DFT results

| Formula | Space group | Method | Result | expt. |
|---|---|---|---|---|
| InSn2ICl4 | I4/mcm, no. 140 | r2SCAN | volume 33.5 Å³ per atom | - |
| PtBeSi | F-43m, no. 216 | r2SCAN | density 8.99 g/cm³; energy above competing phases 58 meV/atom; cohesive energy 5.23 eV/atom; states at Fermi level 0.37 per eV per atom | - |
| Pb5Bi2 | R-3m | r²SCAN+rVV10 | volume 30.5 Å³ per atom | - |
| Sn2PoTe | P4/mmm, no. 123 | HSE06 | computed band gap 0.00 eV | - |
| BiPtSe | P2_13, no. 198 | r2SCAN | formation energy -0.39 eV per atom | - |
| ZrHCl | R-3m, no. 166 | PBE | volume 17.0 Å³ per atom | - |
| defect chalcopyrite ZnIn2Se4 | - | HSE06 | computed least direct gap 1.94 eV | smallest direct gap 1.82 eV (thiogallate, 300 K, optical) |
| Cs2HgF4 | I4/mmm, no. 139 | r2SCAN | density 5.73 g/cm³; energy above competing phases -10 meV/atom | - |
| CaC2 | Immm, no. 71 | r²SCAN+rVV10 | least plasma energy over polarisations 2.26 eV; share of sunlight that a flat surface absorbs 63 %; plasmonic quality −ε1/ε2 at 633 nm 0.00; reflectance at 633 nm 27 %; contrast of the reflectance between polarisations at 633 nm 8 points | - |
| Ba3PtPb | Pm-3m | the learned potential PET-MAD, at its own relaxed structure and not DFT's | volume, as a learned potential alone relaxes it 42.10 Å³ per atom; formation energy, as a learned potential alone relaxes it -0.711 eV per atom; energy above rivals, as a learned potential alone relaxes it 111 meV per atom | - |
| K2BeSnSb2 | P-6m2 | r2SCAN | net magnetic moment 0.00 μB per atom | - |
| TlMo6S8 | R-3, no. 148 | r²SCAN, from the Fermi surface | mean plasma frequency 1.40 eV | - |